First-principles data

According to v2-sregTM, CrFePt₆ (space group P4/mmm) has a magnetization M of 0.94 μ_B/atom. According to HSE06, FeCuSn (space group Cmcm) has a magnetization M of 0.00 μ_B/atom. At the vdW-DF-C09 level, Fe₂PtPd₃Ni₂ (space group Pmmm) shows a magnetization M of 1.13 μ_B/atom. According to r2SCAN, HfCoPdIn (space group P4/nmm) (remark: doubtful) has a magnetization M of 0.36 μ_B/atom. According to WC, Fe₆PtPd (space group Fm3̄m) has a magnetization M of 2.08 μ_B/atom. According to r2SCAN+SOC, PbFCl-type NdSF has a magnetization M of 1.00 μ_B/atom. At the WC level, Fe₅CoNi (space group Cm) (-4.5% biaxial strain in the (100) plane) shows a magnetization M of 2.18 μ_B/atom. At the HSE12s level, anti-ThCr2Si2-type Gd₂BiO₂ shows a magnetization M of 2.81 μ_B/atom.